DFT results

Crystal	Symmetry	System	Theory	Remark	Activation energy of diffusion at a fixed vacancy concentration [eV]
hafnium carbide	Fm-3m, no. 225	vacancy-assisted Zn migration, occupying the C lattice site, associated with a missing C atom	PBEsol on r2SCAN geometries	the same calculation in r2SCAN missed its lab check	3.56